DFT results

Task: estimate the r2SCAN + spin-orbit coupling result for In6PtGe2O9 (space group Fm-3m).
Answer: spin-splitting energy ΔE (VB) 0.00 meV, linear spin-splitting coefficient for holes 0.00 eV Å, conduction-band spin splitting 0.00 meV and conduction-band spin-splitting coefficient α 0.00 eV Å

Q: What does r2SCAN give for GaNb5B2 (space group I4/mcm)?
A: The E_f is -0.57 eV/atom.

Task: estimate the r2SCAN+rVV10 result for K3BS3 (space group P21/c).
Answer: me* 3.30 m_e

Task: estimate the r2SCAN result for Sc4AsTe2Se (space group P2/m).
Answer: modulus of rigidity 47.2 GPa, Young's modulus 118 GPa, Poisson's ratio ν 0.24, calculated density 5.34 g/cm³, bulk modulus (K) 76.5 GPa and universal anisotropy index A^U 0.67

Task: estimate the r2SCAN result for Ru2RhPt6 (space group C2/m).
Answer: Re(ε) at 633 nm -29 and ε″(633 nm) 26

Q: What does r2SCAN+U give for TlPb2NpBr8 (space group P2/m)?
A: The per-atom electron population of the occupied Np(6d) states is 1.7, the per-atom electron population of the occupied Np(5f) states is 4.2, the Np 5f-band center vs. VBM (occupied states) is -0.37 eV, the per-atom electron population of the occupied Br(4p) states is 5.4 and the Br 4p-band center vs. VBM (occupied states) is -2.27 eV.

Task: estimate the r2SCAN result for Np2PaS3 (space group C2/m).
Answer: shortest Pa–S distance 2.77 Å and shortest Np–S distance 2.79 Å

Q: What does r2SCAN give for the 151Eu Mössbauer spectrum of Eu2Co(SO4)2(TeO3)2 (space group P-1)?
A: The Eu isomer shift relative to EuF3 is -2.7 mm/s.